EuBaN2 in C2/m
functional: r2SCAN+rVV10
shear modulus μ: 28 GPa
modulus of elasticity: 71 GPa

AcTe in Fm-3m
functional: LDA
shear modulus μ: 21 GPa
modulus of elasticity: 56 GPa